crystal & symmetry & case & functional & remark & result \\
\hline
ZnInGaO4 & R3m & B on Ga's site, ordered model, neutral, 1e20 defects/cm³ & HSE06 (partly with r2SCAN force constants) + T-matrix and Boltzmann transport & the same calculation in r2SCAN missed its lab check; the real, disordered material conducts heat much less well & phonon thermal conductivity normal to the c-axis at 300 K 22.8 W/m·K; c-axis lattice thermal conductivity κL at 300 K 17.6 W/m·K \\
a-HfO2 with a surface OH coverage of 6.7 per nm² & - & reaction O-H* + MoO2Cl2 → O-MoO2Cl* + HCl at a full inhibitor layer of trimethoxy(propyl)silane (bound by Si(nPr)(OMe)3 + H* → SiC5H13O2* + CH4O; 2.5 per nm²), less one molecule per cell,, cell footprint 1.19 nm² & rev-vdW-DF2//r2SCAN+rVV10 & not checked against measurements; one patch of a glass that a learned potential made; the separated products may be too high & reaction energy including product desorption, relative to the separated reactants -0.55 eV \\
intermetallic Ti2Ga3 & P4/m & r2SCAN-relaxed structure & LAK & - & ρλ along the a axis at constant λ 14.4 ×10⁻¹⁶ Ω m²; product of bulk resistivity and electron mean free path for current along c, with constant mean free path 19.4 ×10⁻¹⁶ Ω m²; ρλ (constant λ, from direction-averaged σ) 15.7 ×10⁻¹⁶ Ω m² \\
electron-impact fragmentation of OsO3F2 gas into the cation OsO3F⁺ and the atomic anion F⁻ & - & - & PBE0-D3(BJ)//ωB97X-D3(BJ) & not checked against measurements & thermodynamic energy threshold E_thr at 0 K 9.31 eV \\